According to PBEsol, MgZn2O3 (P3m1) (+1.2% biaxial strain in the (0001) plane) has a hole eff. mass (directional harmonic avg.) of 0.740 m0, a total energy per atom referenced to zero strain of 2.037 meV per atom and a ⟨σ_∥⟩ (tension positive) of 2.402 GPa. At the PBE level, Y₃TlZnP₄ (P4̄3m) (+0.8% [111] uniaxial strain) shows a hole eff. mass (directional harmonic avg.) of 0.819 m0, a total energy per atom referenced to zero strain of 0.103 meV per atom and a stress along the uniaxial loading direction (positive for tension) of 0.165 GPa. At the PW91 level, Cs₂TeSe₂ (Cmc2₁) (+0.8% [010] uniaxial strain) shows a hole eff. mass (directional harmonic avg.) of 1.561 m0. According to PBEsol, Na₂GeO₃ (sodium metagermanate) (Cmc2₁) ((001)-plane biaxial strain: +0.75%) has a hole eff. mass (directional harmonic avg.) of 3.294 m0, a total energy per atom referenced to zero strain of 0.540 meV per atom and a ⟨σ_∥⟩ (tension positive) of 0.878 GPa. According to PBEsol+D3(BJ), In3Se2S (Cm) has a hole eff. mass (directional harmonic avg.) of 0.123 m0. At the PBE level, YTlOSe (Pmm2) shows a hole eff. mass (directional harmonic avg.) of 0.551 m0. According to PBEsol, β-MgCl2 (P-3m1) (+1.5% biaxial strain in the (0001) plane, other dimensions held) has a hole eff. mass (directional harmonic avg.) of 1.299 m0. At the rSCAN level, Pb₄SSeTe₂ (Pm) (remark: doubtful) shows a hole eff. mass (directional harmonic avg.) of 0.145 m0. At the PBEsol level, tetragonal perovskite barium metatitanate (remark: doubtful) shows a hole eff. mass (directional harmonic avg.) of 1.156 m0. According to r²SCAN+D3(BJ), BaCuSF (barium copper sulfide fluoride) (P4/nmm) has a hole eff. mass (directional harmonic avg.) of 1.053 m0. At the PBEsol level, Ti₄N₄SO (Cm) (+1.12% shear, axes [001] and [010]) (remark: doubtful) shows a hole eff. mass (directional harmonic avg.) of 3.275 m0. According to PBEsol, ScCu₂GaO₄ (P3̄m1) (remark: doubtful) has a hole eff. mass (directional harmonic avg.) of 1.255 m0.